Computed values

crystal & space group & method & mean distance from the Sn site to its 6 nearest neighbours [Å] \\
\hline
BaPbSn2O6 & Cm & r²SCAN & 2.059 \\
NbSn2Te6 & C2/m & PBEsol & 2.998 \\